Calculated properties

compound, symmetry, system, method, remark, result, experiment
Co4NiSi10, R-3m, +1.6% biaxial strain in the (10-10) plane, PET-OMAD-S (machine-learned potential), -, strain-induced change in total energy 5.937 meV per atom; mean in-plane normal stress in the tension-positive convention 4.633 GPa, -
WC-type TaC, -, -, DFT-PBEsol, -, N(E) within ~0.2 eV of E_F 0.843 states/eV per atom; average band velocity magnitude at E_F 3.632 10⁵ m/s, -
PbZnSe2, P3m1, -, DFT (LDA), -, mean atomic volume 28.0 A^3/atom, -
Sn2HfZrO6, P4mm, -, DFT (r2SCAN), -, density ρ 7.034 g/cc; average nearest-neighbor distance 2.090 Å; lattice constant a 5.766 Å; unit-cell parameter c 4.282 Å; average of the 4 shortest interatomic distances from the Sn site 2.436 Å, -
Ag6GeCrS8, Pm, -2% biaxial strain in the (010) plane, DFT-PBEsol, -, mean atomic volume 20.9 A^3/atom, -
TaRuN2, P-6, at 6 GPa, MACE-MPA-0 (machine-learned potential), -, mean atomic volume 10.6 A^3/atom, -
HfZr, Cmmm, at 1.5 GPa, RPBE, -, N(E) within ~0.2 eV of E_F 1.649 states/eV per atom; average band velocity magnitude at E_F 3.492 10⁵ m/s, -
InGaSb2, F-43m, -, DFT-PBE, -, mean atomic volume 33.3 A^3/atom, -
Na2HCl, R-3m, -, DFT-PBEsol, -, lowest optical-branch frequency at the BZ center (negative for an imaginary mode) 130.9 cm^-1, -
NaBa4Bi3O, I4/mcm, +2% uniaxial strain along [001], DFT-PBEsol, -, strain-induced change in total energy 1.639 meV per atom; uniaxial tensile stress (negative in compression) 0.774 GPa, -
Ge5O6, P21/c, -, HSE06@PBE, -, computed smallest direct gap 3.044 eV, -
BeF2, Fm-3m, -, DFT-PBEsol, doubtful: it includes the strain energy of another functional's geometry, formation energy per atom -2.42 eV atom⁻¹, BeF2 (phase not stated): formation enthalpy = -1051.9 kJ/mol (298 K)
MnFe, P4/mmm, -3% biaxial strain in the (100) plane, DFT (LDA), doubtful; without LO-TO splitting, highest optical phonon frequency at Γ 222 cm^-1, -
Ta2Pt3SSe9, P3m1, -, rVV10, -, N(E) within ~0.4 eV of E_F 0.376 states/eV per atom, -
MnFeCo, I4mm, -2% uniaxial strain along [110], BLYP, doubtful, N(E) within ~0.2 eV of E_F 1.603 states/eV per atom; average band velocity magnitude at E_F 2.399 10⁵ m/s; spin polarization near the Fermi level -30.45 %; largest local spin magnetic moment μ_spin 1.989 Bohr magnetons; strain-induced change in total energy 1.666 meV per atom; uniaxial tensile stress (negative in compression) -2.386 GPa, -
Tm2MnC4, Ibam, -, DFT-PBE, -, formation energy per atom -0.29 eV atom⁻¹, -
NbMo3S8, Pmm2, +1.2% biaxial strain in the (010) plane, r2SCAN+D3(BJ), -, lattice constant a 3.253 Å; unit-cell edge length b 12.12 Å; unit-cell parameter c 5.638 Å; density ρ 4.762 g/cc; average nearest-neighbor distance 2.418 Å; min. S–1NN distance 2.410 Å, -
Cr2AlB2 MAB phase, -, -, DFT (r2SCAN), -, N(E) within ~0.2 eV of E_F 0.514 states/eV per atom, -
Nb2AsP, Cm, -0.8% uniaxial strain along [100], PET-OMAD-S (machine-learned potential), -, strain-induced change in total energy 0.493 meV per atom; uniaxial tensile stress (negative in compression) -1.256 GPa, -
Hf2TiGeO8, P2, +1.5% uniaxial strain along [001], GLLB-SC, doubtful, orientationally averaged effective hole mass (harmonic average) 3.581 m_e, -
Ce2SnSiO8, I-4m2, -1% biaxial strain in the (110) plane, DFT-PBE, -, lowest optical-branch frequency at the BZ center (negative for an imaginary mode) 80.93 cm^-1, -
rhombohedral BaTiO3, -, "-3.6% uniaxial strain along [1-100], other dimensions held", DFT (LDA), -, computed smallest direct gap 2.663 eV, "unstrained BaTiO3 (tetragonal, P4mm): smallest direct gap = 3.13 eV (single crystal, 298 K, from k^2 extrapolation, optical absorption edge)"
baddeleyite-type TiO2, P21/c, at 8 GPa, DFT-PBEsol, -, computed smallest direct gap 2.266 eV, "TiO2 (anatase, I41/amd) at ambient pressure: smallest direct gap = 3.5 eV"
Ru5Cu2Al3, P2/m, -, PW91, -, formation energy per atom -0.20 eV atom⁻¹, -
SnWO5, Pm, -1% biaxial strain in the (001) plane, DFT-PBEsol, -, distance from O to its farthest first-shell neighbor 2.175 Å; strain perpendicular to the (001) plane 0.269 %, -
Al4Se3S, R3m, -, PET-OMat-S+D3(BJ) (machine-learned potential), -, formation energy per atom -0.71 eV atom⁻¹, -
La4MnOS6, P63mc, -, DFT-PBE, not the ground state, magnetic moment per atom 0.42 μB/atom, -
Pb2CdSeTe2, P3m1, at 3 GPa, DFT (LDA), -, computed electronic band gap 0.00 eV, -
KScHf2O6, Pmm2, -, MACE-MPA-0 (machine-learned potential), -, lowest optical-branch frequency at the BZ center (negative for an imaginary mode) -143.9 cm^-1, -
MgCdZn2O4, Amm2, -, DFT-PBEsol, without LO-TO splitting, highest optical phonon frequency at Γ 575 cm^-1, -
TaNbO4, Pmn21, -, DFT-PBEsol, -, mean atomic volume 11.7 A^3/atom, -
Sb2V4O11, C2/m, -, PBE+U, -, largest local spin magnetic moment μ_spin 1.150 Bohr magnetons, -